Calculations on rhombohedral Pb₂TeI₂ in R3̄m (temperature: 300, bands: hse06, carriers: holes, doping: 19) with r2SCAN's bands fitted to HSE06's (with spin-orbit coupling) yield a band gap of the bands used, in HSE06 with spin-orbit coupling of 1.01 eV. With r2SCAN's bands fitted to HSE06's (with spin-orbit coupling), we obtain for spinel ZnGa2O4 in Fd-3m (temperature: 300, bands: hse06, carriers: holes, doping: 19) a band gap of the bands used, in HSE06 with spin-orbit coupling of 4.40 eV. With r2SCAN's bands fitted to HSE06's (with spin-orbit coupling), we obtain for cubic ZnAs₂N₄ in Fd3̄m (temperature: 300, bands: hse06, carriers: electrons, doping: 19) a band gap of the bands used, in HSE06 with spin-orbit coupling of 2.87 eV. Calculations on monoclinic Ba₂HgCdTe₄ in P2₁/m (temperature: 300, bands: hse06, carriers: electrons, doping: 19) with r2SCAN's bands fitted to HSE06's (with spin-orbit coupling) yield a band gap of the bands used, in HSE06 with spin-orbit coupling of 1.52 eV. Calculations on orthorhombic KNbN₂ in Pna2₁ with r2SCAN's bands fitted to HSE06's (with spin-orbit coupling) yield a band gap of the bands used, in HSE06 with spin-orbit coupling of 2.93 eV. Calculations on ZrSe2 in P-3m1 with r2SCAN's bands fitted to HSE06's (with spin-orbit coupling) yield a band gap of the bands used, in HSE06 with spin-orbit coupling of 0.43 eV. With r2SCAN's bands fitted to HSE06's (with spin-orbit coupling), we obtain for monoclinic LiAsSeS in Cc a band gap of the bands used, in HSE06 with spin-orbit coupling of 1.11 eV. Calculations on rhombohedral LiRhS₂ in R3̄m (temperature: 300, bands: hse06, carriers: holes, doping: 19) with r2SCAN's bands fitted to HSE06's (with spin-orbit coupling) yield a band gap of the bands used, in HSE06 with spin-orbit coupling of 2.01 eV.